Computed values

Q: What does PBEsol + non-self-consistent spin-orbit coupling on rescaled r2SCAN geometries give for a freestanding 1.14 nm thick membrane with (110) surface orientation, made of tungsten disilicide in I4/mmm (slab of 5 atomic layers, ordered N adlayer (5.6 atoms/nm²) on the top surface, 300 K, transport along [1-1-1]) (remark: not checked against measurements)?
A: The width-normalized ballistic conductance is 6.03 G₀/nm, the specific ballistic conductance G$_{b}$/A is 0.412 ×10¹⁵ S/m², the ballistic conductance per unit area relative to bulk is 2.52, the conductivity relative to bulk at the same constant relaxation time is 1.02 and the G$_{bal}$/G$_{bal}$,clean along the same crystal direction is 1.02.

Task: estimate the DD-r2SCAN result for N on Se's site next to a vacancy of Se in zinc-blende ZnSe in F-43m (in its lowest form at each charge) (remark: not checked against measurements).
Answer: relaxation volume for q = -1, E$_{F}$ at the VBM -52.6 Å^3, relaxation volume for q = -1, E$_{F}$ at the CBM -63.8 Å^3, biaxial strain coefficient of the defect formation energy ((001) plane, tensile positive), lowest value over all orientations, charge state -1, Fermi energy at the valence-band edge 150 meV/%, max. slope of formation energy vs. (001) biaxial tensile strain across orientational variants of the defect, q = -1, E$_{F}$ = VBM 196 meV/%, minimum ∂E$_{form}$/∂ε over orientations, uniaxial tension along [110] with lateral relaxation, charge state -1, Fermi level at E$_{v}$ 38 meV/% and max. dE_f/dε over orientations (uniaxial stress ∥ [110], tensile ε > 0, q = -1, E$_{F}$ = E$_{VBM}$) 127 meV/%